Computed values

According to r2SCAN, GaRu3Sc2 (space group Cmmm, no. 65) has a bulk modulus of 170 GPa.

At the DD-r2SCANH with spin-orbit coupling level, Be4ZnSe5 (space group P2_1, no. 4) shows a calculated band gap of 4.26 eV.